First-principles data

Calculations on a 6-layer stack of BN in Ab Bc Ab Bc Ab Bc stacking (site order: bottom to top, uppercase = anion) with HSE06 on r2SCAN+rVV10 geometries (remark: not checked against measurements) yield a K-point valence band edge referenced to the upper vacuum level of -6.513 eV, a wavefunction weight on layer 1 from the bottom at the valence band edge E_v of 97 %, a wavefunction weight on layer 2 from the bottom at the valence band edge E_v of 0.00 %, a wavefunction weight on layer 3 from the bottom at the valence band edge E_v of 3 %, a wavefunction weight on layer 4 from the bottom at the valence band edge E_v of 0.00 % and a wavefunction weight on layer 5 from the bottom at the valence band edge E_v of 0.00 %.
Calculations on monolayer WS2 sandwiched between two MoS2 monolayers in AbA BcB CaC registry (lettered from the bottom) (anion positions in capital letters, lowest plane first, strained to remove the lattice mismatch) with rev-vdW-DF2 (remark: not checked against measurements) yield a valence band edge E_v relative to the vacuum above the top surface of -5.563 eV and a vacuum-aligned CBM (top-side vacuum reference) of -4.543 eV.
Calculations on a 5-layer stack of WSe2 in AbA BcB CaC BcB CbC stacking (sites lettered from the bottom, anions in capitals) with rev-vdW-DF2 with spin-orbit coupling (remark: not checked against measurements) yield a Γ-point valence band edge referenced to the upper vacuum level of -5.012 eV, a wavefunction weight on layer 1 from the bottom at the valence band edge E_v of 3 %, a wavefunction weight on layer 2 from the bottom at the valence band edge E_v of 24 %, a wavefunction weight on layer 3 from the bottom at the valence band edge E_v of 44 %, a wavefunction weight on layer 4 from the bottom at the valence band edge E_v of 25 % and a wavefunction weight on layer 5 from the bottom at the valence band edge E_v of 4 %.
With rev-vdW-DF2, we obtain for a 5-layer stack of MoS2 in AbA BcB CbC BcB AbA stacking (site order: bottom to top, uppercase = anion) (remark: not checked against measurements) a valence band edge E_v relative to the vacuum above the top surface of -5.487 eV and a vacuum-aligned CBM (top-side vacuum reference) of -4.543 eV.